Computed values

Task: estimate the MS0 result for the (1 0 0) surface of PbFCl-type cerium oxychloride (4.0-Å-thick slab).
Answer: surface energy 0.40 J/m2

Q: What does PBEsol give for the (1 0 0) surface of BaFPRu (P4/nmm) (10.2-Å-thick slab)?
A: The surface energy is 1.16 J/m2.

Q: What does HSEsol give for the (0 1 0) surface of AsGa4N3 (Cm) (6.7-Å-thick slab) (remark: doubtful: it includes the strain energy of another functional's geometry)?
A: The surface energy is 0.66 J/m2.

Task: estimate the MACE-MPA-0 (machine-learned potential) result for the (11-20) surface of AuGeHf4N2 (P-6m2) (6.4-Å-thick slab).
Answer: surface energy 1.52 J/m2

Task: estimate the TM result for the (0 0 1) surface of GeTi2 (I4/mmm) (7.1-Å-thick slab) (remark: doubtful: it includes the strain energy of another functional's geometry).
Answer: surface energy 1.88 J/m2

Task: estimate the HSE03 result for the (11-20) surface of ordered Ba0.5Sr0.5Te (R-3m) (9.6-Å-thick slab) (remark: doubtful: it includes the strain energy of another functional's geometry).
Answer: surface energy 0.54 J/m2

Task: estimate the PBEsol result for the (1 0 0) surface of CaGa3Rh (I4mm) (6.3-Å-thick slab).
Answer: surface energy 1.09 J/m2

Q: What does WC give for the (11-20) surface of ordered Mg0.25Hg0.75S0.75Se0.25 (R3m) (10.4-Å-thick slab) (remark: doubtful: it includes the strain energy of another functional's geometry)?
A: The surface energy is 0.35 J/m2.

Task: estimate the r2SCAN+SOC result for the (0001) surface of Ir2Sc4Si (R-3m) (14.6-Å-thick slab) (remark: doubtful: it includes the strain energy of another functional's geometry).
Answer: surface energy 1.15 J/m2

Task: estimate the LDA result for the (100) surface of AgCd2AlO4 (I-42m) (10.1 Å film) (remark: doubtful: it includes the strain energy of another functional's geometry).
Answer: surface energy 1.38 J/m2

Task: estimate the HSE06 result for the (11-20) surface of CGeV2 (R3m) (5.9-Å-thick slab) (remark: doubtful: it includes the strain energy of another functional's geometry).
Answer: surface energy 2.59 J/m2

Q: What does LDA give for the (1 1 0) surface of Ru5Ta4Zn (P4/mmm) (8.9-Å-thick slab) (remark: doubtful: it includes the strain energy of another functional's geometry)?
A: The surface energy is 2.69 J/m2.

Task: estimate the MACE-MPA-0 (machine-learned potential) result for the (110) surface of MnCo4Ga5 (P4/mmm) (5.9 Å film).
Answer: surface energy 1.43 J/m2

Task: estimate the PBEsol result for the (10-10) surface of BiLa2S (R-3m) (7.6-Å-thick slab).
Answer: surface energy 1.03 J/m2

Task: estimate the r2SCAN+D3(BJ)-ATM+SOC result for the (0 0 1) surface of Sb5Sc4Ti (I4/mmm) (14.4-Å-thick slab) (remark: doubtful: it includes the strain energy of another functional's geometry).
Answer: surface energy 0.71 J/m2

Task: estimate the PBEsol result for the (010) surface of Ta5Ru6Pt (Immm) (10.2 Å film).
Answer: surface energy 2.77 J/m2

Q: What does r2SCAN+SOC give for the (1 1 0) surface of BaBiHgNa (F-43m) (8.5-Å-thick slab) (remark: doubtful: it includes the strain energy of another functional's geometry)?
A: The surface energy is 0.42 J/m2.

Task: estimate the HSE06 result for the (010) surface of Zr2Ta2MoC5 (Imm2) (6.8 Å film) (remark: doubtful: it includes the strain energy of another functional's geometry).
Answer: surface energy 1.53 J/m2

Task: estimate the r2SCAN+rVV10 result for the (1 0 0) surface of Cl5Cs2Ni (I4mm) (14.4-Å-thick slab) (remark: doubtful: it includes the strain energy of another functional's geometry).
Answer: surface energy 0.19 J/m2

Q: What does r²SCAN give for the (0 1 0) surface of Hg2SeTe2Zn (Cm) (6.6-Å-thick slab)?
A: The surface energy is 0.22 J/m2.

Q: What does r²SCAN give for the (0 0 1) surface of Ag2Au3In2 (P-1) (13.2-Å-thick slab)?
A: The surface energy is 0.77 J/m2.

Task: estimate the r²SCAN result for the (0 0 1) surface of FeLiO6Sn2 (C2/c) (11.0-Å-thick slab) (remark: not the ground state).
Answer: surface energy 1.19 J/m2

Task: estimate the PET-OMat-S (machine-learned potential) result for the (0 1 0) surface of La3RuTe (C2/m) (4.3-Å-thick slab).
Answer: surface energy 0.56 J/m2

Q: What does r²SCAN give for the (010) surface of Pb5SnTe6 (C2/m) (13.6 Å film)?
A: The surface energy is 0.28 J/m2.